Computed values

r2SCAN predicts that the (010) surface of La2PdCu [Amm2] (5.9 Å film) has a D(E) averaged from about 0.2 eV below to about 0.2 eV above E_F of 0.895 states/eV per atom.

LDA predicts that Te substituting for P (next to 4 Ga) in InGa3P4 [Amm2] (1 in 16) (remark: doubtful: it includes the strain energy of another functional's geometry) has a ΔE_sub of 1.04 eV.

PET-OMat-S (machine-learned potential) predicts that the (11-20) surface of BaPd2Ga [R-3m] (8.8 Å film) has a surface energy of 0.73 J/m².

sX-LDA gives a hydrogen substitutional on oxygen (H_O) in strontium bismuth oxide Sr₄Bi₂O [P2₁/m] (1/4 substitution) (remark: doubtful: a hybrid seldom loses a moment, so this one has probably kept a false state from its start) a theoretical maximum bandgap in the neighbourhood of the Fermi energy of 0.344 eV, a theoretical E_LUMO − E_HOMO of 0.000 eV, a net spin magnetization integrated over the cell of 0.000 Bohr magnetons and a maximum local spin moment of 0.000 Bohr magnetons.

PBEsol gives a palladium substitutional on nickel (Pd_Ni) (8-fold site) in yttrium nickel titanium germanide Y₂Ni₃TiGe₄ [P4̄m2] (1/12 substitution) a ΔE_sub of -0.64 eV.

DSH predicts that Te substituting for I (site 1 of 3) in CsRb4I5 [Immm] (1 in 15) has a theoretical E_LUMO − E_HOMO of 3.264 eV, a net spin magnetization integrated over the cell of 1 Bohr magnetons and a maximum local spin moment of 0.822 Bohr magnetons.

HSE06 predicts that SrInP [P4/nmm] (remark: doubtful: it includes the strain energy of another functional's geometry) has a ΔH_f of -0.78 eV/atom.

PBEsol gives the titanium ruthenium silicide TiRu₆Si₅ [Cmmm] a ΔH_f of -0.77 eV/atom.

r2SCAN+SOC predicts that a magnesium substitutional on indium (Mg_In) in Ba-In-Bi compound BaInBi₄ [F4̄3m] (1/4 substitution) (remark: doubtful) has a D(E) averaged from about 0.4 eV below to about 0.4 eV above E_F of 0.482 states/eV per atom.

HSE12s predicts that the (112̄0) facet of lithium strontium zinc fluoride LiSrZnF₆ [P312] (d_slab = 10.3 Å) has a WF of 10.03 eV.

SevenNet-0 (machine-learned potential) predicts that the Y-Ir-Cu-Al compound Y₃IrCu₂Al₃ [P6̄2m] has a second-order elastic constant C44 of 22.50 GPa, a highest zone-center phonon frequency of the computed cell of 298.9 1/cm, a Voigt-Reuss-Hill Poisson ratio ν_VRH of 0.385, an aggregate compressional wave velocity V_P of 4.313 km/s, an isotropic aggregate V_S of 1.865 km/s and a Debye temperature from elastic constants of 233.1 K.

PBEsol gives the La-Ni-Zn compound LaNiZn [P6̄2m] a D(E) averaged from about 0.4 eV below to about 0.4 eV above E_F of 0.670 states/eV per atom.

r2SCAN predicts that Fe11RuSi2 [R3m] (far pair) has a D(E) averaged from about 0.4 eV below to about 0.4 eV above E_F of 0.611 states/eV per atom, an electron spin polarization in an energy window around E_F of -31.63 %, a net spin magnetization integrated over the cell of 57.21 Bohr magnetons, a maximum local spin moment of 2.759 Bohr magnetons and a pair interaction energy (negative = attractive) of -0.485 eV.

HSE06 predicts that a zirconium substitutional on scandium (Zr_Sc) in Sc-Ru-In compound Sc₄Ru₃In [P4/mmm] (1/16 substitution) has a D(E) averaged from about 0.4 eV below to about 0.4 eV above E_F of 0.402 states/eV per atom.

PBEsol gives a neutral Hg vacancy in HgS [P42/mnm] (32-atom cell, Hg-rich) a defect formation energy of 2.45 eV.

HSE06 gives an aluminum substitutional on silicon (Al_Si) (next to 1 Ir, 4 Ni and 4 Pd) in iridium palladium nickel silicide IrPdNi₂Si₂ [P4mm] (1/8 substitution) (remark: doubtful: it includes the strain energy of another functional's geometry) a ΔE_sub of 0.49 eV.

HSE06 predicts that a neutral Sn vacancy (site 2 of 3) in In2Sn3S7 [P21/m] (48-atom cell, from the pure elements) has a defect formation energy of 1.25 eV.

rVV10 gives the magnesium manganese bromide Mg₂MnBr₆ [P3̄1m] a ΔH_f of -1.52 eV/atom.

r2SCAN+rVV10+SOC gives a mercury substitutional on antimony (Hg_Sb) in SnSb₂Te₄ [R3̄m] (1/8 substitution) (remark: doubtful: it includes the strain energy of another functional's geometry) a ΔE_sub of 0.10 eV.

r2SCAN+rVV10 predicts that the (110) facet of Ti-W-Co compound Ti₄WCo₃ [P4/mmm] (d_slab = 8.5 Å) has a WF of 4.42 eV.

When undoped As2Te3 (amorphous) is measured, the optical gap is 0.83 eV (298 K, Tauc gap). LDA predicts that a bismuth substitutional on arsenic (Bi_As) in arsenic(III) telluride (As₂Te₃) [P1̄] (1/18 substitution) has a theoretical maximum bandgap in the neighbourhood of the Fermi energy of 0.205 eV and a theoretical E_LUMO − E_HOMO of 0.205 eV.

HISS+SOC predicts that an ultrathin sheet of Ag₂TeI₆ [P3̄1m] (1L nanosheet) has an electron affinity (EA) of 4.38 eV.

r2SCAN+D3(BJ) gives Sb₁₃SeTe₂₁ [R3] a maximum local spin moment of 0.144 Bohr magnetons.

HSE06 gives the (0001) facet of Ir-Rh compound Ir₂Rh [P3̄m1] (d_slab = 13.2 Å) (remark: doubtful: it includes the strain energy of another functional's geometry) a surface energy of 2.64 J/m².

OFR2 predicts that Te substituting for Sb (site 2 of 2) in Ga2Al2As3Sb [Cm] (1 in 6) (remark: doubtful: it includes the strain energy of another functional's geometry) has a ΔE_sub of 0.43 eV.

r2SCAN gives a gallium substitutional on zinc (Ga_Zn) in strontium iridium zinc oxide SrIrZnO₅ [C2/c] (1/4 substitution) a D(E) averaged from about 0.4 eV below to about 0.4 eV above E_F of 0.239 states/eV per atom, an electron spin polarization in an energy window around E_F of -27.99 %, a net spin magnetization integrated over the cell of 10.95 Bohr magnetons and a maximum local spin moment of 1.216 Bohr magnetons.

HSE06 predicts that ZnIn₅As₅Sb [Fmm2] (long dopant–dopant distance) (remark: doubtful: it includes the strain energy of another functional's geometry) has a pair interaction energy (negative = attractive) of -0.006 eV.

PBEsol gives the manganese iron germanide MnFeGe [P6̄2m] a D(E) averaged from about 0.4 eV below to about 0.4 eV above E_F of 0.825 states/eV per atom, an electron spin polarization in an energy window around E_F of -10.27 % and a maximum local spin moment of 2.923 Bohr magnetons.

r2SCAN gives a platinum substitutional on copper (Pt_Cu) (next to 2 Ag and 10 Cu) in Ni-Ag-Cu compound NiAg₂Cu₅ [Pmmm] (1/20 substitution) a D(E) averaged from about 0.4 eV below to about 0.4 eV above E_F of 0.412 states/eV per atom.

HSE06+D3(BJ) gives an ultrathin sheet of Ti₂TeSe₆ [C2/m] (2-layer stack) a theoretical electronic band gap of 0.65 eV.

SOGGA11 predicts that a cadmium substitutional on silver (Cd_Ag) (site 7 of 8) in Au-Ag-In compound AuAg₈In₃ [P3m1] (1/32 substitution) (remark: doubtful) has a D(E) averaged from about 0.4 eV below to about 0.4 eV above E_F of 0.242 states/eV per atom.

TM gives the Nb-W compound Nb₃W₅ [Im3̄m] a D(E) averaged from about 0.4 eV below to about 0.4 eV above E_F of 0.539 states/eV per atom.